Computed values

first transition state in the aqueous cleavage of the Si-O bond of Si-OH at a bridgehead of the cage Si(OSiH2O)3SiH (a cluster model of SiO2) by water, 3 further explicit waters, in pure water, associative path; at this point: Si-O forms
functional: B3LYP-D4/C-PCM
Si–O(leaving group) distance: 1.642 Å
abs(ν_imag): 83 1/cm
r(Si–O, forming): 2.163 Å
angle between the forming bond and the leaving-group bond: 82 °

first transition state in the aqueous cleavage of the Si-O bond of SiF3-OSn(OH)3 (a cluster model of a silicate of Sn) by water, 3 further explicit waters, in pure water, associative path; at this point: Si-O forms
functional: B3LYP-D4/C-PCM
Si–O(leaving group) distance: 1.581 Å
abs(ν_imag): 171 1/cm
r(Si–O, forming): 2.264 Å
angle between the forming bond and the leaving-group bond: 85 °

second intermediate in the aqueous cleavage of the Si-O bond of Si(OH)3-OH by acid hydrolysis with H3O⁺, 6 further explicit waters, etchant at 1 mol/L, associative path; at this point: adduct
functional: B3LYP-D4/C-PCM
Si–O(leaving group) distance: 1.955 Å

the first intermediate in the aqueous cleavage of the Si-O bond of Si(OH)3-OH by HF2⁻, 4 further explicit waters, etchant at 1 mol/L, associative path; at this point: adduct
functional: B3LYP-D4/C-PCM
Si–O(leaving group) distance: 1.680 Å
length of the new Si-F bond: 1.756 Å
new bond–leaving group bond angle: 90 °